Simulation summary

Q: What does r2SCAN give for ScAlN2 (space group P3m1)?
A: The formation energy from the elements is -1.67 eV per atom.

Task: estimate the r2SCAN result for Bi2(OH)3F3 (space group P-6).
Answer: formation energy from the elements -1.67 eV per atom

Q: What does r2SCAN give for Zr4Nb5MoAl2 (space group Amm2)?
A: The formation energy from the elements is -0.17 eV per atom.

Task: estimate the r2SCAN result for Li2MgPdO3 (space group Pmm2).
Answer: formation energy from the elements -1.85 eV per atom